DFT results

| formula | symmetry | system | functional | result |
|---|---|---|---|---|
| Ag3Cu2InSn2 | Pm | Au substituting for Ag (next to 2 Ag, 4 Cu, 2 In and 3 Sn), 1 in 12 | DFT (r2SCAN) | substitution energy -0.50 eV |
| InAlSe2 | R3m, No. 160 | neutral selenium-on-aluminum antisite defect (Se_Al), 28-atom supercell, referenced to the pure elements | DFT (r2SCAN) | defect formation energy 3.63 eV |